{"compound": "YCu2GaGe (yttrium copper gallium germanide)", "space_group": "P4/nmm", "method": "r2SCAN", "electrons per atom (filled shells, Ga 4p)": 2.5, "band centre from the Fermi level (filled shells, Ga 4p) [eV]": -3.26, "electrons per atom (filled shells, Ge 4s)": 1.4, "band centre from the Fermi level (filled shells, Ge 4s) [eV]": -9.14, "electrons per atom (filled shells, Ge 4p)": 3.4, "band centre from the Fermi level (filled shells, Ge 4p) [eV]": -3.19}
{"compound": "SrCa2Te3 (strontium calcium telluride)", "space_group": "P-3m1", "method": "r2SCAN+rVV10", "nearest neighbours (Ca–Te) [Å]": 3.19, "nearest neighbours (Sr–Te) [Å]": 3.30}
{"compound": "La-Co-Ru-Ga compound LaCoRuGa2", "space_group": "I-4m2", "method": "r2SCAN", "interband ε2 (0.5 eV)": 63, "interband ε2 (0.75 eV)": 56, "interband ε2 (1 eV)": 37, "interband ε2 (1.25 eV)": 34, "interband ε2 (1.5 eV)": 29, "interband ε2 (2 eV)": 16}
{"compound": "AuSO4", "space_group": "Pbca", "method": "r2SCAN+rVV10", "elastic constant (C44) [GPa]": 10.0, "elastic constant (C55) [GPa]": 19.8, "elastic constant (C66) [GPa]": 13.0}
{"compound": "ZrPdSi", "space_group": "Pnma", "method": "r2SCAN", "states at the Fermi level per eV per atom of its element (Zr 4d)": 0.14, "states at the Fermi level per eV per atom of its element (Pd 4d)": 0.037, "states at the Fermi level per eV per atom of its element (Si 3p)": 0.030}
{"compound": "Rb2UBr6 (rubidium uranium bromide)", "space_group": "P21/c", "method": "r2SCAN+U", "elastic constant (C46) [GPa]": 0.5}
{"compound": "La2NiP (lanthanum nickel phosphide)", "space_group": "Cmcm", "method": "r2SCAN+rVV10", "states at the Fermi level [per eV per atom]": 0.56}
{"compound": "LiAl2(OH)6Cl", "space_group": "P63/mcm", "method": "r2SCAN+rVV10 shifted to the HSE06 gap", "refractive index at 589 nm (across c)": 1.53, "refractive index at 589 nm (along c)": 1.58}
{"compound": "Y6Ge3TeS2", "space_group": "C2/m", "method": "r2SCAN+rVV10", "volume [Å³ per atom]": 25}
{"compound": "EuTa2O6 (europium tantalum oxide)", "space_group": "Pnma", "method": "r2SCAN", "mean Bader basin volume (Eu) [Å³]": 17.1, "mean Bader basin volume (Ta) [Å³]": 9.2, "mean Bader basin volume (O) [Å³]": 13.5}
{"compound": "C30H40CoN6", "space_group": "P-1", "method": "r2SCAN+rVV10", "mean Bader basin volume (N) [Å³]": 17.3, "mean Bader basin volume (H) [Å³]": 6.4, "mean Bader basin volume (Co) [Å³]": 12.6, "mean Bader basin volume (C) [Å³]": 9.9}
{"compound": "Y3SbAs2", "space_group": "P-3m1", "method": "r2SCAN+rVV10", "bulk modulus [GPa]": 77}